compound	space group	system	functional	remark	result
Cs2Cu(SH)S	C2/m	-	r²SCAN+rVV10	-	mass density 3.51 g/cm3; energy above the lowest-energy combination of other phases 30 meV/atom; cohesive energy per atom 3.27 eV per atom
(Zn, Te) co-doped GaAs–25% AlAs (10^18.6 cm⁻³ Zn, 10^17.55 cm⁻³ Te) annealed at 400 °C after growth at 400 °C in 10^−1 bar of hydrogen at anion share 1	-	-	VASP (PBEsol)	in holes, at the solubility limit	base-10 logarithm of the doping limit per cm³ 19.86
hexagonal MgS	P6_3/mmc	-	r²SCAN+U, scaled to measurement	-	Mn²⁺ luminescence energy from r2SCAN+U 1.82 eV
Cd-doped GaSb (10^19.88 cm⁻³) grown at 700 °C with an anion share of 0.9	-	-	our DFT code (r²SCAN)	-	log₁₀ of the free-hole density nh in cm⁻³ 19.88; acceptor level above the valence band maximum 0.0120 eV; log₁₀ of the solubility C_sol in cm⁻³ 20.32; chemical-potential supersaturation -0.238 eV
trigonal Mo2N3	P-3m1	-	r²SCAN+rVV10	-	volume per atom 9.6 A^3/atom
hexagonal Pt2HfAl	P6_3/mmc	(10-10) surface plane	r²SCAN+rVV10	-	surface energy 2.43 J/m^2
trigonal ZnThN2	P3m1	-	r2SCAN	-	volume per atom 15.6 A^3/atom
orthorhombic Mg2Au	Pnma	(001) surface plane	r2SCAN	-	surface energy 1.00 J/m^2
rhombohedral LiAl(CO3)2	R-3	-	r2SCAN	-	mass density 2.95 g/cm3; cohesive energy per atom 5.84 eV per atom
tetragonal Sc2ZrAl	I4/mmm	-	PBE	-	mass density 4.06 g/cm3; energy above the lowest-energy combination of other phases 52 meV/atom; cohesive energy per atom 4.69 eV per atom; electronic DOS g(EF) 1.17 per eV per atom
tetragonal SrSiAs2	I-42d	-	r2SCAN	-	mass density 4.33 g/cm3; cohesive energy per atom 3.80 eV per atom
SbO(PO4)	C2/c	interstitial H	r²SCAN, against HSE06's band edges	-	Hi donor level below the CBM 1.25 eV; acceptor ionization energy ΔEA from the valence band edge 4.83 eV; ionization energy of the deepest defect level, measured from the nearer band edge 1.25 eV
monoclinic WSiO5	Cc	(010) surface plane	r²SCAN+rVV10	-	surface energy 2.17 J/m^2
SrGaSiH	P3m1	-	r²SCAN+rVV10	-	calculated minimum direct band gap 1.44 eV
ZnTe, doped with 10^17.55 cm⁻³ Cu, grown at 800 °C with anion share 0.85	-	-	VASP (PBEsol)	-	log₁₀ of the free-hole density nh in cm⁻³ 18.85; log10(compensating charge concentration [cm^-3]) 12.21; log₁₀ of the solubility C_sol in cm⁻³ 20.43; chemical-potential supersaturation -0.984 eV
tetragonal ordered Ba0.5Sr0.5F2	P4/nmm	-	DD-r²SCANH with spin-orbit coupling	-	bandgap difference (lowest direct − fundamental, DD-r2SCANH) 0.13 eV
La2AlGe	Amm2	-	PBE	-	largest atomic magnetic moment 0.07 μ_B; magnetization 0.04 T; abs(P(EF)) 17 %; energy gain of the FM state over the most stable alternative spin configuration 1 meV per magnetic atom
diamond NV⁻ (side Si, strain ε = (−1, −1, 0)%, ¹³C abundance 0.56%, ²⁹Si abundance 10%)	-	-	r²SCAN with core polarisation	-	a_iso(¹³C) at C1 157 MHz
Pb2BiTe4	R-3m	compare: mixture	BEEF-vdW	-	formation energy calculated with the BEEF-vdW functional -0.254 eV per atom; BEEF-vdW ensemble standard deviation of the formation energy 0.051 eV per atom; ensemble uncertainty of the reaction energy for formation from the competing phases 18 meV/atom; fraction of the ensemble in which it is lower in energy than the mixture of competing phases 0.0 %
KAg2LaCl6	Pm	-	a learned potential, which relaxed it where DFT didn't	-	equilibrium volume predicted by a machine-learned interatomic potential 24.04 A^3/atom; MLFF formation energy at the MLFF-optimized geometry -1.785 eV per atom; distance to the convex hull for the structure optimised solely with a machine-learnt potential 58 meV/atom
monoclinic U2Mo3Ge4	P2_1/c	-	r2SCAN	-	volume per atom 18.0 A^3/atom
rhombohedral NaAl3Ti2O9	R-3	-	HSE06	-	calculated minimum direct band gap 5.15 eV
orthorhombic SmCdSn	Pnma	-	PBEsol	-	mass density 8.46 g/cm3; electronic DOS g(EF) 0.61 per eV per atom
CaCuAl2	R-3m	-	r2SCAN	-	mass density 3.54 g/cm3; energy above the lowest-energy combination of other phases 30 meV/atom; electronic DOS g(EF) 0.40 per eV per atom